Calculated properties

C₇H₆AgF₃N₄O₃S (#4), (100) facet, terminated by CO over F | r2SCAN+rVV10 | vertical relaxation of surface oxygen (negative towards the centre of the slab) -0.60 Å | vertical relaxation of surface carbon (negative towards the centre of the slab) 0.13 Å
CsBiGeS₄ (#14), (100) facet, terminated by BiS₂ over S | r2SCAN+rVV10 | vertical relaxation of surface bismuth (negative towards the centre of the slab) -0.33 Å